With anisotropic Eliashberg theory in r²SCAN, we obtain for orthorhombic Sc₄GeS₃ [Cmmm] (spin-orbit: if heavy) an anisotropic Eliashberg Tc with the r2SCAN functional (incl. SOC correction, if any) of 0.4 K.
Calculations on orthorhombic NbTa₂C₃ [Immm] with anisotropic Eliashberg theory in r²SCAN yield an anisotropic Migdal–Eliashberg critical temperature Tc calculated with r²SCAN of 10.9 K.
Calculations on MgBeSe2 [I-42d] with AMSET without the carriers' screening of phonons (r²SCAN's bands fitted to HSE06's, with spin-orbit coupling) yield a Fröhlich scattering fraction for electrons in the impurity-free crystal at 900 K of 97 %, a best-to-worst-axis S²σ ratio at 900 K from AMSET, at the electron concentration that maximizes the best-axis S²σ of 1.3, an AMSET power factor at 900 K and optimal electron doping along the most favourable axis of 12.2 μW/(cm K²), an electron conductivity σn at 900 K (10¹⁹ electrons/cm³, AMSET) of 30 S/cm and an electron mobility at n = 10¹⁹ cm⁻³ and 900 K (AMSET) of 19 cm2/V·s.
With r²SCAN, we obtain for tetragonal MgCu₂GeSe₄ [I-42m] (remark: without LO-TO splitting) a maximum zone-center phonon frequency (no LO-TO splitting) of 290 1/cm.
With r²SCAN, we obtain for the (10-12) surface of InTi4N3 [P63/mmc] a surface energy of 1.94 J/m^2.
Calculations on monoclinic V₃HfO₉ [Cc] with r²SCAN+U yield a B0 of 37 GPa.
With r²SCAN+U, we obtain for tetragonal Cu₄O₃ [I4₁/amd] a modulus of rigidity of 21 GPa and a modulus of elasticity in tension of 61 GPa.
With r²SCAN, we obtain for hexagonal Ru₃PrB₂ [P6/mmm] a modulus of rigidity of 107 GPa and a modulus of elasticity in tension of 277 GPa.